{"compound": "protonolysis reaction Nb(OH)2F3(g) + H2O(g) → Nb(OH)3F2(g) + HF(g)", "method": "ωB97M-V//ωB97X-D3(BJ)", "remark": "this method missed its lab check on activation energies; the saddle lies below the separated products; a lower saddle may exist", "enthalpy of activation at 298 K (singlet pathway, from separated reactants) [kJ/mol]": 6.3}
{"compound": "the gas-phase protolysis Ti(NH2)2CpCl + NH3 → Ti(NH2)3Cp + HCl", "method": "PBE0-D3(BJ)//ωB97X-D3(BJ)", "remark": "the same calculation in ωB97M-V missed its lab check on activation energies; the saddle lies below the separated products; a lower saddle may exist", "enthalpy of activation at 298 K (singlet pathway, from separated reactants) [kJ/mol]": 96.6}
{"compound": "the gas-phase ligand exchange Ga(C2H5)3 + SiCl(CH3)3 → Ga(C2H5)2Cl + Si(CH2CH3)(CH3)3", "method": "ωB97M-V//ωB97X-D3(BJ)", "remark": "not checked against measurements", "enthalpy of activation at 298 K (singlet pathway, from separated reactants) [kJ/mol]": 106.0}
{"compound": "gas-phase reaction of Rh(hfac)(CO)2 with H2O to give RhH(hfac)(OH)(CO)2", "system": "hfac: hexafluoroacetylacetonate", "method": "r2SCAN-D4//ωB97X-D3(BJ)", "remark": "the same calculation in ωB97M-V missed its lab check on activation energies", "enthalpy of activation at 298 K (singlet pathway, from separated reactants) [kJ/mol]": 149.8}
{"compound": "gas-phase oxidative addition Pt(acac)2 + CH3CH2I → Pt(C2H5)(acac)2I", "system": "acac: acetylacetonate", "method": "PBE0-D3(BJ)//ωB97X-D3(BJ)", "remark": "the same calculation in ωB97M-V missed its lab check on activation energies; backside and radical paths weren't searched", "enthalpy of activation at 298 K (singlet pathway, from separated reactants) [kJ/mol]": 169.8}
{"compound": "the gas-phase protolysis TaClI4 + HCl → TaCl2I3 + HI", "method": "r2SCAN-D4//ωB97X-D3(BJ)", "remark": "the same calculation in ωB97M-V missed its lab check on activation energies", "enthalpy of activation at 298 K (singlet pathway, from separated reactants) [kJ/mol]": 4.0}
{"compound": "ligand redistribution WOF4(g) + Ga(CH3)3(g) → WO(CH3)F3(g) + Ga(CH3)2F(g)", "method": "PBE0-D3(BJ)//ωB97X-D3(BJ)", "remark": "not checked against measurements; a lower saddle may exist", "enthalpy of activation at 298 K (singlet pathway, from separated reactants) [kJ/mol]": 16.4}
{"compound": "gas-phase protolysis TiCpCl3 + HI → TiCpCl2I + HCl", "method": "PW6B95-D3(BJ)//ωB97X-D3(BJ)", "remark": "the same calculation in ωB97M-V missed its lab check on activation energies", "enthalpy of activation at 298 K (singlet pathway, from separated reactants) [kJ/mol]": 55.3}
{"compound": "the gas-phase protolysis HfI4 + CH3C(O)OH → Hf(CH3C(O)O)I3 + HI", "method": "ωB97M-V//ωB97X-D3(BJ)", "remark": "this method missed its lab check on activation energies", "enthalpy of activation at 298 K (singlet pathway, from separated reactants) [kJ/mol]": -5.9}
{"compound": "gas-phase protolysis MoO2(acac)2 + HCl → MoO2(acac)Cl + Hacac", "system": "Hacac: acetylacetone (enol), acac: acetylacetonate", "method": "ωB97M-V//ωB97X-D3(BJ)", "remark": "this method missed its lab check on activation energies", "enthalpy of activation at 298 K (singlet pathway, from separated reactants) [kJ/mol]": 36.5}
{"compound": "gas-phase abstraction Co(EtCp)2 + CH3 → Co(cyclo[C(CHCH3)CHCHCHCH])(EtCp) + CH4", "method": "PBE0-D3(BJ)//ωB97X-D3(BJ)", "remark": "the same calculation in ωB97M-V missed its lab check on activation energies", "ΔH‡ (298 K, triplet path, vs. separated reactants) [kJ/mol]": 13.9}
{"compound": "the gas-phase protolysis Al(C2H5)(NH2)2 + NH3 → Al(NH2)3 + C2H6", "method": "PW6B95-D3(BJ)//ωB97X-D3(BJ)", "remark": "the same calculation in ωB97M-V missed its lab check on activation energies", "enthalpy of activation at 298 K (singlet pathway, from separated reactants) [kJ/mol]": 42.6}
{"compound": "addition reaction MoOCl3 + SiH2Cl2 → Mo(SiH2ClO)Cl4 in the gas phase", "method": "PW6B95-D3(BJ)//ωB97X-D3(BJ)", "remark": "not checked against measurements", "enthalpy of activation at 298 K (doublet pathway, from separated reactants) [kJ/mol]": 46.0}
{"compound": "protonolysis reaction Pt(CH3O)(CH3)(CO)2(g) + CH3OH(g) → Pt(CH3O)2(CO)2(g) + CH4(g)", "method": "PBE0-D3(BJ)//ωB97X-D3(BJ)", "remark": "the same calculation in ωB97M-V missed its lab check on activation energies", "enthalpy of activation at 298 K (singlet pathway, from separated reactants) [kJ/mol]": 179.2}
{"compound": "gas-phase ligand-exchange reaction Ni(acac)2 + SiH2I2 → Ni(acac)I + SiH2IOC(CH3)(CHC(CH3)(O))", "system": "acac: acetylacetonate", "method": "r2SCAN-D4//ωB97X-D3(BJ)", "remark": "not checked against measurements; a ground state's spin is unsure", "ΔH‡ (298 K, triplet path, vs. separated reactants) [kJ/mol]": 9.2}
{"compound": "ligand redistribution InH2(CH3)(g) + SiH4(g) → InH3(g) + SiH3CH3(g)", "method": "PBE0-D3(BJ)//ωB97X-D3(BJ)", "remark": "not checked against measurements", "enthalpy of activation at 298 K (singlet pathway, from separated reactants) [kJ/mol]": 113.4}
{"compound": "gas-phase protolysis Ti(CH3)2Cp2 + N2H4 → Ti(NH2NH)(CH3)2Cp + CpH", "method": "r2SCAN-D4//ωB97X-D3(BJ)", "remark": "the same calculation in ωB97M-V missed its lab check on activation energies", "enthalpy of activation at 298 K (singlet pathway, from separated reactants) [kJ/mol]": 58.3}
{"compound": "protonolysis reaction MoOF4(g) + H2O2(g) → MoO(OOH)F3(g) + HF(g)", "method": "CCSD(T)//ωB97X-D3(BJ)", "remark": "the same calculation in ωB97M-V missed its lab check on activation energies; its basis overbinds saddles with such heavy atoms, so the barrier is probably too low", "enthalpy of activation at 298 K (singlet pathway, from separated reactants) [kJ/mol]": 24.3}
{"compound": "the gas-phase ligand exchange Pt(CH3)2(CO)2 + SiH3N(CH3)2 → Pt(N(CH3)2)(CH3)(CO)2 + SiH3CH3", "method": "PBE0-D3(BJ)//ωB97X-D3(BJ)", "remark": "not checked against measurements", "enthalpy of activation at 298 K (singlet pathway, from separated reactants) [kJ/mol]": 175.2}
{"compound": "protonolysis reaction ZrCl2I2(g) + HI(g) → ZrClI3(g) + HCl(g)", "method": "PW6B95-D3(BJ)//ωB97X-D3(BJ)", "remark": "the same calculation in ωB97M-V missed its lab check on activation energies", "enthalpy of activation at 298 K (singlet pathway, from separated reactants) [kJ/mol]": 28.8}
{"compound": "protonolysis reaction Ga(CH3)3(g) + CH3SH(g) → Ga(CH3S)(CH3)2(g) + CH4(g)", "method": "CCSD(T)//ωB97X-D3(BJ)", "remark": "the same calculation in ωB97M-V missed its lab check on activation energies; its basis overbinds saddles with such heavy atoms, so the barrier is probably too low", "enthalpy of activation at 298 K (singlet pathway, from separated reactants) [kJ/mol]": 41.2}
{"compound": "ligand redistribution TiHF3(g) + SiH4(g) → TiH2F2(g) + SiH3F(g)", "method": "PBE0-D3(BJ)//ωB97X-D3(BJ)", "remark": "not checked against measurements; the saddle lies below the separated products", "enthalpy of activation at 298 K (singlet pathway, from separated reactants) [kJ/mol]": 82.0}
{"compound": "protonolysis reaction SiF(OCH3)3(g) + CH3OH(g) → Si(OCH3)4(g) + HF(g)", "method": "ωB97M-V//ωB97X-D3(BJ)", "remark": "this method missed its lab check on activation energies", "enthalpy of activation at 298 K (singlet pathway, from separated reactants) [kJ/mol]": 85.5}
{"compound": "gas-phase oxidative addition Mo(EtCp)2 + CH4 → MoH(EtCp)2(CH3)", "method": "PBE0-D3(BJ)//ωB97X-D3(BJ)", "remark": "the same calculation in ωB97M-V missed its lab check on activation energies", "ΔH‡ (298 K, triplet path, vs. separated reactants) [kJ/mol]": 164.6}